Calculated properties

Crystal, Symmetry, System, Functional, Computed band gap [eV]
Y6MoO12, R-3, -, DFT-r2SCAN, 2.6
MoReS2Te2, #44, -, DFT-PBEsol, 0.0
Ba4PtTeI2, #10, -, DFT-HSE06, 0.0
Be2SnPbAs4 (beryllium tin lead arsenide), #82, -, DFT-HSE06, 0.6
Hf4ZnGaN2 (hafnium zinc gallium nitride), #187, +2% axial strain in the [11-20] direction, DFT-r2SCAN, 0.0
barium nickel trioxide, #186, -1% isotropic strain within the (10-10) plane, DD-PBE0, 2.9
Cs2Cd2PBi, #99, -, DFT-HSE06, 0.5
ScSH, #187, -, DFT-HSE06, 1.6
ZrAu3, Pmmn, -1.5% biaxial strain in the (010) plane, DFT-r2SCAN, 0.0
La-Ir-Zn compound LaIr2Zn2, #139, -, BLYP, 0.0
Cu-Ag compound CuAg, #51, -, DFT-PBEsol, 0.0
Ga2AlBN4, #187, -, DFT-r2SCAN, 1.5